Computed values

## In4Ga2N5As (space group P1), neutral Ga interstitial, 24-atom cell, from the pure elements
r²SCAN+SOC results
remark: doubtful: it includes the strain energy of another functional's geometry
formation energy: 3.06 eV

## Ag3Zn4Al2 (space group C2/m, no. 12), neutral Ag vacancy (next to 2 Ag, 4 Al and 6 Zn), 36-atom cell
DFT-r2SCAN results
density of states within about 0.4 eV of the Fermi level: 0.307 states/eV per atom

## Ti2Mo3 (space group C2/m), (100) surface, 12.7 Å film
DFT-PBEsol results
density of states within about 0.2 eV of the Fermi level: 1.157 states/eV per atom

## CaAl2O4 (space group P2_1/m, no. 11), Mn atom occupying a Ca lattice site, 1 in 4
DFT-HSE06 results
calculated widest gap near the Fermi level: 6.001 eV
calculated gap between filled and empty levels: 6.001 eV
net spin moment of the cell: 5 μB
largest spin moment on one atom: 4.499 μB